Formula	Symmetry	System	Functional	Result
W3VCN	Imm2, orthorhombic	-3% isotropic strain within the (010) plane	HSE06	mean atomic volume 11.0 Å3/atom
SrLa2ZrO6	R-3, rhombohedral	-	SevenNet-l3i5 (machine-learned potential)	heat of formation -3.27 eV/atom
Sr2CrSbO6	C2/m, monoclinic	-	PBEsol	heat of formation -2.32 eV/atom
Ca2HgO3	R-3m, rhombohedral	-	PBEsol	compression modulus 90 GPa